Within B3LYP-D4/C-PCM with no outer waters, the [Al(C2H3O3)(H2O)4]2+ cation in aqueous media (octahedral, singlet, ligand bound by 1 alcohol OH and 1 carboxyl O, protonated at coordinated alcohol O; ligand, in any protonation state: glycolate) is found to have an Al–O(carboxyl) bond length of 1.843 Å, a bond length from Al to the ligand's alcohol OH of 1.911 Å, a d_min(Al–OH2) of 1.892 Å and a maximum Al–O distance to coordinated water of 1.935 Å. Within B3LYP-D4/C-PCM with no outer waters, the [Al(C6H13NO4)(OH)(H2O)4]2+ cation in aqueous media (octahedral, singlet, ligand bound by 1 carboxyl O, protonated at alcohol O ×2 and amine N; ligand, in any protonation state: bicinate) is found to have an Al–O(carboxyl) bond length of 1.879 Å, an Al–OH distance of 1.777 Å, a d_min(Al–OH2) of 1.943 Å and a maximum Al–O distance to coordinated water of 1.971 Å.